Calculations on an Ir dopant on a Si site (IrSi) in 4H-SiC (4H polytype, charge 0, spin 1/2, on the hexagonal site of Si, about Cs symmetry, nucleus: Si with 4 C at 1.86 to 1.88 Å, 3.11 Å from the atom with the most spin, mean of 2 alike) with PBEsol on HSE06 geometries (remark: the isotropic part lacks core polarization) yield an isotropic HFCC of ²⁹Si of -22.4 MHz and a silicon-29 dipolar hyperfine coupling constant (A∥ − A_iso)/2 of -1.11 MHz.

Calculations on Au at a substitutional site paired with Al at a substitutional site (AuSi–AlSi) in Si (charge 0, spin 1, about C3v symmetry, nucleus: Si with 4 Si at 2.34 to 2.36 Å, 3.91 Å from the atom with the most spin, mean of 6 alike) with HSE06 (remark: the ground state is unsure; the isotropic part lacks core polarization) yield an isotropic HFCC of ²⁹Si of -3.04 MHz and a silicon-29 dipolar hyperfine coupling constant (A∥ − A_iso)/2 of -1.97 MHz.

Calculations on a Mg dopant on a Si site paired with a Hf dopant on a Si site (MgSi–HfSi) in β-Si3N4 (charge -1, spin 1/2, about Cs symmetry, nucleus: Si with 4 N at 1.64 to 1.77 Å, 3.43 Å from the atom with the most spin, mean of 2 alike) with r2SCAN on HSE06 geometries (remark: the isotropic part lacks core polarization) yield an isotropic HFCC of ²⁹Si of 4.41 MHz and a silicon-29 dipolar hyperfine coupling constant (A∥ − A_iso)/2 of -0.49 MHz.

With DD-PBE0 on HSE06 geometries, we obtain for a Zr dopant on a Si site paired with a S dopant on an O site (ZrSi–SO) in low quartz (SiO2) (charge +1, spin 1/2, about C1 symmetry, nucleus: Si with 3 O at 1.60 Å and 1 S at 2.13 Å, 2.13 Å from the atom with the most spin) (remark: the isotropic part lacks core polarization) an isotropic HFCC of ²⁹Si of 27.5 MHz and a silicon-29 dipolar hyperfine coupling constant (A∥ − A_iso)/2 of 0.60 MHz.